Computed values

gas-phase protolysis Pt(MeCp)(CH3)3 + CH3OH → Pt(CH3O)(MeCp)(CH3)2 + CH4 by PBE0-D3(BJ)//ωB97X-D3(BJ) (remark: the same calculation in ωB97M-V missed its lab check on activation energies) → ΔH‡(298 K) relative to separated reactants on the singlet surface 163.8 kJ mol⁻¹
gas-phase silylation reaction CuCl + SiH4 → Cu(SiH3) + HCl by ωB97M-V//ωB97X-D3(BJ) (remark: not checked against measurements) → ΔH‡(298 K) relative to separated reactants on the singlet surface 92.4 kJ mol⁻¹
gas-phase ligand exchange SiH2I2 + SiH2Cl2 → SiH2ClI + SiH2ClI by ωB97M-V//ωB97X-D3(BJ) (remark: not checked against measurements) → ΔH‡(298 K) relative to separated reactants on the singlet surface 145.6 kJ mol⁻¹
gas-phase reaction Rh(MeCp)(chd) + NH3 → Rh(NH2)(chd) + MeCpH, chd: 1,3-cyclohexadiene by PBE0-D3(BJ) (remark: not checked against measurements; the saddle lies below the separated products; the barrier from the reactants' complex may be much higher) → Δ‡H (one step, 298 K, from separated reactants) 149.0 kJ mol⁻¹, activation entropy at 298 K and 1 bar for a single step, relative to separated reactants -151 J/(mol K)
the gas-phase reaction TaEt5 → TaHEt4 + C2H4 by PBE0-D3(BJ)//ωB97M-V (remark: not checked against measurements; the saddle lies below the separated products) → ΔH‡ (298 K), one step 102.3 kJ mol⁻¹
gas-phase abstraction Ru(dmbd)(CO)3 + NH2 → Ru(CH3C(CH2)C(CH2)CH2)(CO)3 + NH3, dmbd: 2,3-dimethylbutadiene by r2SCAN-D4//ωB97X-D3(BJ) (remark: the same calculation in ωB97M-V missed its lab check on activation energies) → activation enthalpy at 298 K relative to the separated reactants on the doublet surface 2.2 kJ mol⁻¹
the gas-phase reaction SiH3CH3 → CH4 + SiH2 by ωB97M-V//PBE0-D3(BJ) in PySCF (remark: this method missed its lab check on main-group barriers) → enthalpy of activation at 298 K for a single step 301.4 kJ mol⁻¹
the gas-phase reaction HfCp2Cl2 + cyclo[NHSiH2NHSiH2] → Hf(NHSiH2NHSiH2(cyclo[CHCHCHCHCH]))CpCl2, second reactant: a molecular model of a silazane ring of two Si; surface modeled: silicon nitride by PW6B95-D3(BJ)//ωB97X-D3(BJ) (remark: not checked against measurements; a structure keeps a stray imaginary mode) → ΔH‡(298 K) relative to separated reactants on the singlet surface 94.9 kJ mol⁻¹
the gas-phase ligand exchange MoF6 + Zn(C2H5)2 → Mo(C2H5)F5 + Zn(C2H5)F by ωB97M-V//ωB97X-D3(BJ) (remark: not checked against measurements) → ΔH‡(298 K) relative to separated reactants on the singlet surface 35.8 kJ mol⁻¹
gas-phase reaction MoCl5 + B(OH)(OSiH3)2 → Mo(OB(OSiH3)2)Cl4 + HCl, second reactant: a molecular model of boron's hydroxyl; surface modeled: silica by PW6B95-D3(BJ)//ωB97X-D3(BJ) (remark: not checked against measurements) → activation enthalpy at 298 K relative to the separated reactants on the doublet surface 25.2 kJ mol⁻¹
gas-phase reaction HfI4 + Si(OCH3)(OSiH3)3 → Hf(CH3O)I3 + SiI(OSiH3)3, second reactant: a molecular model of a methoxy group; surface modeled: silica by PW6B95-D3(BJ)//ωB97X-D3(BJ) (remark: not checked against measurements; the saddle lies below the separated products; another of the model's groups binds in the highest saddle, which may lie too low) → ΔH‡(298 K) relative to separated reactants on the singlet surface -17.1 kJ mol⁻¹
the gas-phase silylation NbCl5 + SiH2Cl2 → Nb(SiHCl2)Cl4 + HCl by PBE0-D3(BJ)//ωB97X-D3(BJ) (remark: not checked against measurements) → ΔH‡(298 K) relative to separated reactants on the singlet surface 105.5 kJ mol⁻¹
gas-phase reaction MoO2Cl2 + SiH4 → MoO2HCl + SiH3Cl by CCSD(T)//PBE0-D3(BJ) (remark: not checked against measurements) → Δ‡H (one step, 298 K, from separated reactants) 105.0 kJ mol⁻¹
gas-phase reaction Al(C2H5)2F → AlH(C2H5)F + C2H4 by r2SCAN+rVV10//PBE0-D3(BJ) (remark: the same calculation in ωB97M-V missed its lab check on main-group barriers; the saddle lies below the separated products) → enthalpy of activation at 298 K for a single step 122.2 kJ mol⁻¹
reaction of SiCl(CH3)3 with HCOOH to form SiCl(CH3)2(OCHO) and CH4 in the gas phase by PW6B95-D3(BJ)//ωB97X-D3(BJ) (remark: the same calculation in ωB97M-V missed its lab check on activation energies) → ΔH‡(298 K) relative to separated reactants on the singlet surface 146.0 kJ mol⁻¹
gas-phase reaction AsH2(NEtMe) → AsH + HNEtMe by CCSD(T)//PBE0-D3(BJ) (remark: not checked against measurements; the products need a change of spin) → ΔH‡ (298 K), one step 169.6 kJ mol⁻¹